BEEF-vdW run on orthorhombic Hf3Ti5Zn2 (Amm2, #38) (remark: doubtful: it includes the strain energy of another functional's geometry) finished: energy relative to the composition-weighted average of Ti4Zn and Hf4Zn in their I4/mmm forms = 28.84 meV atom⁻¹